Computed values

At the HSE12 level, GeSi3(001) (Pmmn) (hydrogen-terminated film, 5.5 Å thick) shows a calculated band gap Eg of 3.04 eV.

According to PBEsol, the (100) facet of Pt4Pd4Bi intermetallic (I4/mmm) (d_slab = 12.7 Å) has a calculated band gap Eg of 0.00 eV.

At the HSE06 level, Zn2Cd3SeTe4(11-20) (R3m) (d_slab = 6.6 Å) shows a calculated band gap Eg of 2.32 eV.

At the HSE06 level, Mg2MnI6 (P-31m) shows a calculated band gap Eg of 3.79 eV.

At the SG4 level, Ti2GeO6(001) (C2/c) (d_slab = 10.1 Å) shows a calculated band gap Eg of 2.89 eV.

According to HSE06, the (100) facet of KZrF5 (potassium zirconium fluoride) (Immm) (d_slab = 10.4 Å) has a calculated band gap Eg of 7.98 eV.

At the PBEsol level, Li3NaB4C4 (P-6m2) shows a calculated band gap Eg of 0.00 eV.

At the SG4 level, a sheet of ScGe2Sb3Te8 (Cm) (2 ML) shows a calculated band gap Eg of 0.00 eV.

At the HSE12s level, the (010) facet of TaW2Mo4 intermetallic (Cm) (d_slab = 4.7 Å) shows a calculated band gap Eg of 0.00 eV.

According to LDA, Hf6In2N (hafnium indium nitride) (P-3m1) has a calculated band gap Eg of 0.00 eV.

According to r2SCAN, ScRuPtSn (I-4m2) has a calculated band gap Eg of 0.00 eV.

According to RS-DDH, MgP2 (magnesium phosphide) (Pna2_1) has a calculated band gap Eg of 2.11 eV.

According to BEEF-vdW, the (010) facet of Ta2SnO6 (tantalum tin oxide) (C2/m) (d_slab = 7.7 Å) has a calculated band gap Eg of 2.68 eV.

According to PBEsol, Ba3Cu2O5 (barium copper oxide) (Immm) has a calculated band gap Eg of 0.00 eV.

At the r2SCAN level, Ce2Pd4CuGa3 intermetallic (P-4m2) shows a calculated band gap Eg of 0.00 eV.

At the HSEsol level, MgSc5CuNi5 (Cm) shows a calculated band gap Eg of 0.00 eV.

According to HSE06, Ti2MoCu (Fm-3m) has a calculated band gap Eg of 0.00 eV.

According to PBEsol, the (010) surface of NbV2C (Cmcm) (4.4 Å film) has a calculated band gap Eg of 0.00 eV.

According to mBEEF, GaIn2AsSb2(100) (I-4m2) (d_slab = 6.6 Å) has a calculated band gap Eg of 0.33 eV.

According to TM, a sheet of Zr3NbSe8 (zirconium niobium selenide) (R-3m) (number of layers: 1) has a calculated band gap Eg of 0.00 eV.

At the HISS level, In2PAs(100) (Pca2_1) (d_slab = 10.9 Å) shows a calculated band gap Eg of 1.32 eV.

At the HISS level, the (11-20) facet of HfV3In2C2 (hafnium vanadium indium carbide) (P3m1) (d_slab = 4.6 Å) shows a calculated band gap Eg of 0.00 eV.

At the HSE06 level, MgK2GeS4(100) (C2) (d_slab = 3.5 Å) shows a calculated band gap Eg of 3.21 eV.

According to HSE12s, a (001) film of Y2Sb (yttrium antimonide) (~8 Å thick, outermost Y replaced by Sc) has a calculated band gap Eg of 0.00 eV.